First-principles data

crystal	system	functional	remark	result
Ir(acac)2 adsorbed on Ir(211)	acac: acetylacetonate	rev-vdW-DF2	this method missed its lab check	formation energy (reference phases: Ir(s), CH4(g), H2O(g), H2(g)) 7.49 eV
molecular O2 interstitial defect in a-InGaZnO4	site next to a void, relaxing at q = 0 to triplet O2 with no O–metal bonds, Fermi level at the CBM, referenced to gas-phase O2	HSE06 (relaxed in HSE06)	a learned potential made the glass; not checked against measurements, and a related check on crystals missed; without dispersion; one site in one model; includes a lasting rearrangement of the glass	formation energy in charge state 0 1.21 eV
CHOH adsorbed on Ru(10-15)	-	rev-vdW-DF2	this method missed its lab check	formation energy referenced to gas-phase CH4, H2O and H2 0.85 eV
CH2 adsorbed on Co(0001)	-	r2SCAN+rVV10//rev-vdW-DF2	the same calculation in rev-vdW-DF2 missed its lab check	formation energy w.r.t. CH4(g) + H2(g) 1.06 eV